When HfMoCu (No. 129) is calculated with AM05, the average volume per atom is 16 Å3/atom.